First-principles data

Task: estimate the DFT-r2SCAN result for the orthorhombic UNiSi2 (110) surface (Cmcm, no. 63).
Answer: γ_surf 1.72 J/m²

Q: What does r2SCAN+rVV10 give for rhombohedral KAsS2 (R-3, no. 148)?
A: The magnetic moment is 0.00 μB per atom.